With r²SCAN ΔSCF on r²SCAN+rVV10 geometries, we obtain for a surface Al atom (bonded to 4 O, and to O of the adsorbate; 1.1 Å below the adsorbate-free surface's top heavy atom) beside intact adsorbed MeOH on bare amorphous Al2O3 substrate (coverage 0.90 per nm²) (remark: one small patch, and a learned potential made the glass; at best metastable, as a reacted form is lower) a ΔEB(Al 2p3/2) relative to the substrate line of 0.42 eV, an Al 2p3/2 CLS in the initial-state approximation, relative to the substrate peak of 0.21 eV and a core-hole screening contribution to the Al 2p3/2 BE shift relative to the substrate signal of 0.21 eV.

With r²SCAN on r²SCAN+rVV10 geometries, we obtain for a C atom (in C4H13N2O3Si; bonded to 3 H and N; one of 3 alike) of the adsorbed product of the step O-SiH(NMe2)2* + O3 → O-SiH(NMe2)(NMeCH2-OOOH)* (earlier: SiH(NMe2)3 binds at O-H and loses NMe2 as HNMe2) on α-cristobalite SiO2(101) surface with 4.9 single silanol groups per nm² (coverage 0.61 per nm²) (remark: the product may have lower forms) a ground-state Bader charge of C of 0.32 e, a Bader charge of C with the core hole (hole charge included) of -0.77 e, an adsorbate's uptake of Bader electrons in response to core ionisation (overstates the charge transfer) of 0.07 and a max–min spread in initial-state C 1s chemical shifts among like atoms of 0.13 eV.